DFT results

| crystal | space group | theory | E_f [eV atom⁻¹] |
|---|---|---|---|
| ScNaRbCsF₆ | P4₂/mmc | rev-vdW-DF2 | -3.43 |